DFT results

r2SCAN + T-matrix and Boltzmann transport gives a Zn(i) center in beta-silicon carbide (charge +2, no free-carrier scattering) (remark: this method missed its lab check on dopants that give free carriers; the defect's scattering is probably a little low; may not be converged in the phonon mesh; rough, as it's largely extrapolated to long waves) a lattice thermal conductivity at 300 K (1e21 defects/cm³) of 79.5 W/(m K).